Simulation summary

formula & symmetry & method & remark & result \\
\hline
calcium sulfide (100) on boron arsenide (110) & - & r2SCAN+rVV10 & - & work of separation 0.334 J/m²; shortest distance across 2.00 Å; interface dipole -1.13 eV \\
C2/m TaAs2(20-1) on R-3m SrNiF6(10-10) & - & r2SCAN+rVV10 & this method failed a lab check: work of separation & work of separation 1.44 J/m² \\
tungsten carbide (10-10) on lanthanum yttrium oxide (100) & - & r2SCAN+rVV10 & this method failed a lab check: work of separation & work of separation 1.80 J/m² \\
tungsten ditelluride/platinum diselenide van der Waals heterostructure & - & r2SCAN+rVV10 with HSE06 band edges & - & electron barrier from the lower sheet into the upper 0.395 eV \\
silver aluminum selenide (110) on germanium(111) & - & r2SCAN+rVV10 & - & work of separation 1.02 J/m²; shortest distance across 2.47 Å; interface dipole 0.0667 eV \\
bismuth orthosilicate (100) covered by aluminum(100) & - & r2SCAN+rVV10 with HSE06 band edges & this method failed a lab check: a barrier's change between two metals on one substrate & electron barrier 2.04 eV; hole barrier 2.79 eV \\
Mg2PN3 & Cmc21 & an optimally tuned hybrid (PBE-based) & - & theoretical excess of the least direct gap over the band gap, by the optimally tuned hybrid 0.73 eV; tuned share of exact exchange at short range 28.9 %; spread of the Wannier function that it's tuned on 1.32 Å² \\
manganese dioxide (101) deposited on Ba2TiSi2O8(100) & - & r2SCAN+rVV10 with HSE06 band edges & - & valence offset (film less substrate) 1.52 eV; conduction offset (film less substrate) -2.57 eV \\